Compound & Case & Method & Remark & Result \\
\hline
TiF2(ads) → TiF(ads) + F(ads) on C54-TiSi2(131) (Si/Ti termination, a < b < c) & - & harmonic transition-state theory on RPBE//rev-vdW-DF2 & the saddle has no imaginary mode on a rigid slab; the surface itself rearranges & base-10 logarithm of the forward reaction rate constant in s⁻¹ at 200 °C -0.1; base-10 logarithm of the forward reaction rate constant in s⁻¹ at 300 °C 2.1; base-10 logarithm of the forward reaction rate constant in s⁻¹ at 400 °C 3.7; base-10 logarithm of the per-site reverse rate constant in s⁻¹ at 300 °C and unit coverages 9.1 \\
the reaction Ta(CO)* → Ta* + CO* on N-terminated ε-TaN(10-11) & - & harmonic transition-state theory on optB88-vdW//rev-vdW-DF2 & the same calculation in rev-vdW-DF2 missed its lab check on barriers & base-10 logarithm of the forward reaction rate constant in s⁻¹ at 200 °C 2.1; base-10 logarithm of the forward reaction rate constant in s⁻¹ at 300 °C 4.2; base-10 logarithm of the forward reaction rate constant in s⁻¹ at 400 °C 5.6 \\
reaction HN(CH3)2* → N(CH3)2* + H* on Si-terminated ZrSi2(021) (axes c < a < b) & - & harmonic transition-state theory on rev-vdW-DF2 & this method missed its lab check on barriers & base-10 logarithm of the forward reaction rate constant in s⁻¹ at 200 °C 6.8; base-10 logarithm of the forward reaction rate constant in s⁻¹ at 300 °C 7.9; base-10 logarithm of the forward reaction rate constant in s⁻¹ at 400 °C 8.7; base-10 logarithm of the per-site reverse rate constant in s⁻¹ at 300 °C and unit coverages -0.7; common logarithm of the reaction probability per molecule striking the surface from the gas at 300 °C -0.7 \\
reaction Rh(EtCp)(CO)2* + O* → Rh(CO)2* + cyclo[C(CH2CH3)(O)CHCHCHCH]* on Rh(111) & - & harmonic transition-state theory on r2SCAN+rVV10//rev-vdW-DF2 & the same calculation in rev-vdW-DF2 missed its lab check on barriers; the saddle is only one stage's, and another may be higher; DFT didn't follow the whole path; the slab's lower magnetic state isn't used & log10 of the forward rate coefficient in s⁻¹ per surface site at 200 °C, for unit coverages of the reactants -5.4; log10 of the forward rate coefficient in s⁻¹ per surface site at 300 °C, for unit coverages of the reactants -2.5; log10 of the forward rate coefficient in s⁻¹ per surface site at 400 °C, for unit coverages of the reactants -0.4; base-10 logarithm of the per-site reverse rate constant in s⁻¹ at 300 °C and unit coverages 0.1 \\
reaction AlH2(iPr-amd)* → AlH(iPr-amd)* + H* on Al-terminated θ-CuAl2(001) & iPr-amd: N,N'-diisopropylacetamidinate & harmonic transition-state theory on rev-vdW-DF2 & this method missed its lab check on barriers & base-10 logarithm of the forward reaction rate constant in s⁻¹ at 200 °C 8.9; base-10 logarithm of the forward reaction rate constant in s⁻¹ at 300 °C 10.1; base-10 logarithm of the forward reaction rate constant in s⁻¹ at 400 °C 10.9; base-10 logarithm of the per-site reverse rate constant in s⁻¹ at 300 °C and unit coverages 11.5; common logarithm of the reaction probability per molecule striking the surface from the gas at 300 °C 0.0 \\
H scission step AlH3(N(CH3)3)* → AlH2(N(CH3)3)* + H* on the (110) facet of Mo & - & harmonic transition-state theory on rev-vdW-DF2 & this method missed its lab check on barriers; it probably has a faster way to split & base-10 logarithm of the forward reaction rate constant in s⁻¹ at 200 °C 12.5; base-10 logarithm of the forward reaction rate constant in s⁻¹ at 300 °C 12.6; base-10 logarithm of the forward reaction rate constant in s⁻¹ at 400 °C 12.6; base-10 logarithm of the per-site reverse rate constant in s⁻¹ at 300 °C and unit coverages 10.8; common logarithm of the reaction probability per molecule striking the surface from the gas at 300 °C 0.0 \\
Cp ligand loss from Al(CH$_3$CH(CH$_2$)CH$_3$)2(Cp)* to give Al(CH$_3$CH(CH$_2$)CH$_3$)2* and adsorbed Cp on the Al/Ni-terminated (110) surface of NiAl & - & harmonic transition-state theory on optB88-vdW//rev-vdW-DF2 & the same calculation in rev-vdW-DF2 missed its lab check on barriers; no saddle, as the path falls straight to the products & base-10 logarithm of the forward reaction rate constant in s⁻¹ at 200 °C 11.3; base-10 logarithm of the forward reaction rate constant in s⁻¹ at 300 °C 11.4; base-10 logarithm of the forward reaction rate constant in s⁻¹ at 400 °C 11.5; base-10 logarithm of the per-site reverse rate constant in s⁻¹ at 300 °C and unit coverages 6.4; common logarithm of the reaction probability per molecule striking the surface from the gas at 300 °C 0.0 \\
H2(a) → 2 H(a) over Pt(111) & - & harmonic transition-state theory on optB88-vdW//rev-vdW-DF2 & the same calculation in rev-vdW-DF2 missed its lab check on barriers; the path may rise further; probably too high; it probably has a faster way to split; only an estimate, as no saddle converged & base-10 logarithm of the forward reaction rate constant in s⁻¹ at 200 °C 11.6; base-10 logarithm of the forward reaction rate constant in s⁻¹ at 300 °C 11.7; base-10 logarithm of the forward reaction rate constant in s⁻¹ at 400 °C 11.7; base-10 logarithm of the per-site reverse rate constant in s⁻¹ at 300 °C and unit coverages 8.1; common logarithm of the reaction probability per molecule striking the surface from the gas at 300 °C -0.2 \\
reaction W(N(CH3)2)* → W* + N(CH3)2* on Si-terminated tetragonal WSi2(112) & - & harmonic transition-state theory on optB88-vdW//rev-vdW-DF2 & the same calculation in rev-vdW-DF2 missed its lab check on barriers; the saddle has no imaginary mode on a rigid slab; the barrier may be too low, as DFT didn't follow the whole path & base-10 logarithm of the forward reaction rate constant in s⁻¹ at 200 °C -2.0; base-10 logarithm of the forward reaction rate constant in s⁻¹ at 300 °C 0.3; base-10 logarithm of the forward reaction rate constant in s⁻¹ at 400 °C 1.9; base-10 logarithm of the per-site reverse rate constant in s⁻¹ at 300 °C and unit coverages 6.0 \\
the reaction AlCpCl* → Al(Cp)* + Cl* on Al-terminated RuAl(100) & - & harmonic transition-state theory on rev-vdW-DF2 & this method missed its lab check on barriers & base-10 logarithm of the forward reaction rate constant in s⁻¹ at 200 °C 9.4; base-10 logarithm of the forward reaction rate constant in s⁻¹ at 300 °C 10.0; base-10 logarithm of the forward reaction rate constant in s⁻¹ at 400 °C 10.4 \\
the reaction NH3* → NH2* + H* on Ru(0001) precovered with 5.9 NH per nm² & 1.02 nm² cell & harmonic transition-state theory on optB88-vdW//rev-vdW-DF2 & the same calculation in rev-vdW-DF2 missed its lab check on clean surfaces' barriers & base-10 logarithm of the forward reaction rate constant in s⁻¹ at 200 °C 2.6; base-10 logarithm of the forward reaction rate constant in s⁻¹ at 300 °C 4.4; base-10 logarithm of the forward reaction rate constant in s⁻¹ at 400 °C 5.7 \\
elementary step WO(C2H4)F3* + * → WOF3* + C2H4* on W(110) & - & harmonic transition-state theory on optB88-vdW//rev-vdW-DF2 & the same calculation in rev-vdW-DF2 missed its lab check on barriers & base-10 logarithm of the forward reaction rate constant in s⁻¹ at 200 °C 10.0; base-10 logarithm of the forward reaction rate constant in s⁻¹ at 300 °C 10.6; base-10 logarithm of the forward reaction rate constant in s⁻¹ at 400 °C 11.0; base-10 logarithm of the per-site reverse rate constant in s⁻¹ at 300 °C and unit coverages 3.2 \\
the reaction Ta(CH3)3Cl* + Al(CH3)2Cl2* → Ta(CH3)4Cl* + Al(CH3)Cl2* on Al-terminated Al3Ta(110) & - & harmonic transition-state theory on RPBE//rev-vdW-DF2 & the saddle is only one stage's, and another may be higher; DFT didn't follow the whole path & log10 of the forward rate coefficient in s⁻¹ per surface site at 200 °C, for unit coverages of the reactants -12.4; log10 of the forward rate coefficient in s⁻¹ per surface site at 300 °C, for unit coverages of the reactants -8.3; log10 of the forward rate coefficient in s⁻¹ per surface site at 400 °C, for unit coverages of the reactants -5.4; base-10 logarithm of the per-site reverse rate constant in s⁻¹ at 300 °C and unit coverages 1.9 \\
SiHI* → SiH* + I* on the Si-terminated TaSi2(10-12) surface & - & harmonic transition-state theory on r2SCAN+rVV10//rev-vdW-DF2 & the same calculation in rev-vdW-DF2 missed its lab check on barriers & base-10 logarithm of the forward reaction rate constant in s⁻¹ at 200 °C 7.1; base-10 logarithm of the forward reaction rate constant in s⁻¹ at 300 °C 8.0; base-10 logarithm of the forward reaction rate constant in s⁻¹ at 400 °C 8.7 \\
dissociation of adsorbed CH2NH2 into adsorbed CH2NH and H on Mo/Si-terminated tetragonal MoSi2(110) & - & harmonic transition-state theory on RPBE//rev-vdW-DF2 & - & base-10 logarithm of the forward reaction rate constant in s⁻¹ at 200 °C 0.0; base-10 logarithm of the forward reaction rate constant in s⁻¹ at 300 °C 2.1; base-10 logarithm of the forward reaction rate constant in s⁻¹ at 400 °C 3.7; base-10 logarithm of the per-site reverse rate constant in s⁻¹ at 300 °C and unit coverages -0.2 \\
decomposition of chemisorbed or physisorbed Ti(NH)Cl2 to surface-bound Ti(NH)Cl and Cl on N/Ti-terminated TiN(100) & - & harmonic transition-state theory on rev-vdW-DF2 & this method missed its lab check on barriers & base-10 logarithm of the forward reaction rate constant in s⁻¹ at 200 °C -0.3; base-10 logarithm of the forward reaction rate constant in s⁻¹ at 300 °C 2.0; base-10 logarithm of the forward reaction rate constant in s⁻¹ at 400 °C 3.6; base-10 logarithm of the per-site reverse rate constant in s⁻¹ at 300 °C and unit coverages 9.8 \\
the reaction HCHO* → CH2* + O* on Ir(111) precovered with 13.6 F per nm² & 1.03 nm² cell & harmonic transition-state theory on r2SCAN+rVV10//rev-vdW-DF2 & the same calculation in rev-vdW-DF2 missed its lab check on clean surfaces' barriers; the barrier may be too high, as the path starts above the reactants' lowest state & base-10 logarithm of the forward reaction rate constant in s⁻¹ at 200 °C -4.9; base-10 logarithm of the forward reaction rate constant in s⁻¹ at 300 °C -1.9; base-10 logarithm of the forward reaction rate constant in s⁻¹ at 400 °C 0.3; base-10 logarithm of the per-site reverse rate constant in s⁻¹ at 300 °C and unit coverages 10.7 \\
surface reaction CNH2(ads) → NH2(ads) + C(ads) on Si-terminated MnP-type RhSi(011) (indexed with b < a < c) & - & harmonic transition-state theory on RPBE//rev-vdW-DF2 & - & base-10 logarithm of the forward reaction rate constant in s⁻¹ at 200 °C -1.2; base-10 logarithm of the forward reaction rate constant in s⁻¹ at 300 °C 1.3; base-10 logarithm of the forward reaction rate constant in s⁻¹ at 400 °C 3.0; base-10 logarithm of the per-site reverse rate constant in s⁻¹ at 300 °C and unit coverages -0.2 \\
the reaction CH3NCH2* → CH3N* + CH2* on Ni/Si-terminated NiSi(111) & - & harmonic transition-state theory on rev-vdW-DF2 & this method missed its lab check on barriers & base-10 logarithm of the forward reaction rate constant in s⁻¹ at 200 °C 2.1; base-10 logarithm of the forward reaction rate constant in s⁻¹ at 300 °C 4.2; base-10 logarithm of the forward reaction rate constant in s⁻¹ at 400 °C 5.7; base-10 logarithm of the per-site reverse rate constant in s⁻¹ at 300 °C and unit coverages 1.0; common logarithm of the reaction probability per molecule striking the surface from the gas at 300 °C 0.0 \\
the reaction Mo(N(CH3)2)2* + H* → Mo(N(CH3)2)* + HN(CH3)2* on Mo/N-terminated β-Mo2N(001) & - & harmonic transition-state theory on optB88-vdW//rev-vdW-DF2 & the same calculation in rev-vdW-DF2 missed its lab check on barriers; the saddle is only one stage's, and another may be higher; DFT didn't follow the whole path & log10 of the forward rate coefficient in s⁻¹ per surface site at 200 °C, for unit coverages of the reactants -5.5; log10 of the forward rate coefficient in s⁻¹ per surface site at 300 °C, for unit coverages of the reactants -2.2; log10 of the forward rate coefficient in s⁻¹ per surface site at 400 °C, for unit coverages of the reactants 0.1; base-10 logarithm of the per-site reverse rate constant in s⁻¹ at 300 °C and unit coverages 7.4 \\
dissociation of Al(CH3CH(CH2)CH3)I* into AlI* and CH3CH(CH2)CH3* on Al-terminated γ-TiAl(110) & - & harmonic transition-state theory on r2SCAN+rVV10//rev-vdW-DF2 & the same calculation in rev-vdW-DF2 missed its lab check on barriers; the slab's lower magnetic state isn't used & base-10 logarithm of the forward reaction rate constant in s⁻¹ at 200 °C 7.7; base-10 logarithm of the forward reaction rate constant in s⁻¹ at 300 °C 8.5; base-10 logarithm of the forward reaction rate constant in s⁻¹ at 400 °C 9.1; base-10 logarithm of the per-site reverse rate constant in s⁻¹ at 300 °C and unit coverages 11.6 \\
the reaction Al(C2H5)3Br* → Al(C2H5)3* + Br* on Al/Sc-terminated Al3Sc(111) & - & harmonic transition-state theory on RPBE//rev-vdW-DF2 & no saddle was found on the path & base-10 logarithm of the forward reaction rate constant in s⁻¹ at 200 °C 12.2; base-10 logarithm of the forward reaction rate constant in s⁻¹ at 300 °C 12.4; base-10 logarithm of the forward reaction rate constant in s⁻¹ at 400 °C 12.5; base-10 logarithm of the per-site reverse rate constant in s⁻¹ at 300 °C and unit coverages 11.3 \\
the reaction SiBrCl3* → SiBrCl2* + Cl* on Si-terminated Mo3Si(110) & - & harmonic transition-state theory on RPBE//rev-vdW-DF2 & an adsorbed state has a lower form, perhaps behind a barrier; DFT didn't follow the whole path; the reactant is unbound in this method, so this means little & base-10 logarithm of the forward reaction rate constant in s⁻¹ at 200 °C 7.8; base-10 logarithm of the forward reaction rate constant in s⁻¹ at 300 °C 8.6; base-10 logarithm of the forward reaction rate constant in s⁻¹ at 400 °C 9.1 \\
*Al(N(CH3)2)3Cl → *Al(N(CH3)2)3 + *Cl on IrAl(110) (Al/Ir termination) & - & harmonic transition-state theory on rev-vdW-DF2 & this method missed its lab check on barriers & base-10 logarithm of the forward reaction rate constant in s⁻¹ at 200 °C 2.2; base-10 logarithm of the forward reaction rate constant in s⁻¹ at 300 °C 4.1; base-10 logarithm of the forward reaction rate constant in s⁻¹ at 400 °C 5.5; base-10 logarithm of the per-site reverse rate constant in s⁻¹ at 300 °C and unit coverages 0.6 \\
the reaction Co(tmeda)Cl* + Al(CH3)2Cl2* → Co(tmeda)(CH3)Cl* + Al(CH3)Cl2* on Al/Co-terminated CoAl(110) & tmeda: tetramethylethylenediamine & harmonic transition-state theory on r2SCAN+rVV10//rev-vdW-DF2 & the same calculation in rev-vdW-DF2 missed its lab check on barriers; the energy of spin polarization is rev-vdW-DF2's; a bond is so stretched that an adsorbate may be little more than its pieces; a pose with a barely broken bond is lower; may be too high, as its change with spin is borrowed; the barrier may be far too high, as the path may not begin at the reactant's lowest pose; only an estimate, as no saddle converged; the slab's lower magnetic state isn't used & log10 of the forward rate coefficient in s⁻¹ per surface site at 200 °C, for unit coverages of the reactants -18.2; log10 of the forward rate coefficient in s⁻¹ per surface site at 300 °C, for unit coverages of the reactants -12.9; log10 of the forward rate coefficient in s⁻¹ per surface site at 400 °C, for unit coverages of the reactants -9.3 \\
BCl3(ads) → BCl2(ads) + Cl(ads) on the Cu(111) surface & - & harmonic transition-state theory on r2SCAN+rVV10//rev-vdW-DF2 & the same calculation in rev-vdW-DF2 missed its lab check on barriers & base-10 logarithm of the forward reaction rate constant in s⁻¹ at 200 °C 11.2; base-10 logarithm of the forward reaction rate constant in s⁻¹ at 300 °C 11.5; base-10 logarithm of the forward reaction rate constant in s⁻¹ at 400 °C 11.8; base-10 logarithm of the per-site reverse rate constant in s⁻¹ at 300 °C and unit coverages 7.7; common logarithm of the reaction probability per molecule striking the surface from the gas at 300 °C 0.0 \\